1. TiAl3N4 in I4/mmm: optB88-vdW density of states within about 0.2 eV of the Fermi level 0.301 states/eV per atom
2. Cu1 Rh1 in P4/nmm, No. 129, neutral copper vacancy defect, cell size N_atoms = 32: HSE12s density of states within about 0.4 eV of the Fermi level 0.561 states/eV per atom
3. Bi2 Ce1 Li3 in P-3m1, No. 164, (10-10) face, 12.1 Å thick film: SCAN+rVV10 ionization potential 3.86 eV
4. Al1 Au1 in P-6m2, No. 187, germanium incorporated on the aluminum sublattice, sublattice concentration 1/12: PBEsol+D3(BJ) density of states within about 0.4 eV of the Fermi level 0.287 states/eV per atom
5. ordered In0.5Ga0.5N in P-4m2, No. 115, neutral nitrogen vacancy defect (next to 4 Ga), cell size N_atoms = 32: DFT-PBEsol (remark: doubtful) net spin moment of the cell 0.117 μB, largest spin moment on one atom 0.004 μB
6. F18 Ge2 Sn1 Sr3 in R32, No. 155: BLYP+D3(BJ) (remark: doubtful: it includes the strain energy of another functional's geometry) energy of mixing from SrSnF6 and SrGeF6 in the P312 structure -4.073 meV/atom
7. Cu1 V9 in Cmmm, No. 65: DFT-HSE06 density of states within about 0.2 eV of the Fermi level 0.939 states/eV per atom
8. Heusler V3Al, (110) face, 8.5 Å thick film: DFT-r2SCAN calculated band gap 0.00 eV [lab value: bulk V3Al (A15, Pm-3n): band gap 0 eV (a metal, no gap)]
9. high-pressure clinoenstatite (magnesium metasilicate) in C2/c, No. 15, arsenic incorporated on the silicon sublattice, sublattice concentration 1/8: DFT-r2SCAN net spin moment of the cell 1 μB, largest spin moment on one atom 0.266 μB
10. Sb1 Se1 Te1 in P-1, No. 2: DFT-r2SCAN (remark: doubtful) bulk modulus 19 GPa
11. S7 Se3 Sn3 Zr2 in Cm, No. 8: TM mean electron effective mass 0.83 electron masses
12. Co6 Fe1 Ge1 in P-6m2, No. 187: TASK density of states within about 0.4 eV of the Fermi level 0.913 states/eV per atom, spin polarisation near the Fermi level -73.72 %, largest spin moment on one atom 2.969 μB
13. Cs2 O13 V5 in I4mm, No. 107, neutral oxygen vacancy defect (site 3 of 4), 40-atom host supercell, chemical potentials taken from the elemental phases: DFT-PBEsol formation energy 4.39 eV
14. Cl6 Mg2 Mn1, neutral magnesium-on-chlorine antisite (next to 2 Mg and 1 Mn) in a sheet, cell size N_atoms = 27: vdW-DF net spin moment of the cell 14 μB, largest spin moment on one atom 4.586 μB
15. Cd5S2SeTe2 in Cm, neutral S vacancy (site 1 of 2), 30-atom cell, from the pure elements: PET-MAD-S 1.6+D3(BJ) (machine-learned potential) formation energy 3.12 eV
16. FeBiO4 in Cmmm, neutral O interstitial, 24-atom cell, from the pure elements: DFT-HSE06 (remark: doubtful: it includes the strain energy of another functional's geometry) formation energy 4.26 eV